Computed values

1. the gas-phase reaction Ta(NtBu)(NEt2)3 → Ta(NtBu)(NHEt)(NEt2)2 + C2H4: PBE0-D3(BJ) (remark: not checked against measurements) reaction enthalpy at 298 K 90.1 kJ/mol, reaction entropy at 298 K and 1 bar 183 J/(mol K)